Calculated properties

At the r2SCAN shifted to the HSE06 gap level, AuGe12Si16P3 in P1 shows a principal index of refraction at λ = 589 nm with vibration direction 19° from c of 4.27, an index of refraction at 589 nm along a principal axis tilted 19° from a of 4.34 and a refractive index at 589 nm in a direction 40° from the b axis of 4.48.